Simulation summary

The Al-P complex formed by replacing two Ru atoms with one Al and one P in hexagonal ruthenium metal (Ru) in P6₃/mmc (96-site supercell, 3.81 Å apart, on lattice sites 3.79 Å apart, sharing 4 host neighbours) was studied in PBEsol on rescaled r2SCAN geometries (remark: the same calculation in r2SCAN missed its lab check on indium's pairs in Cu and Ag; the interaction reaches far, so further shells and periodic images may matter), where its binding energy (positive for attraction) equals -0.006 eV.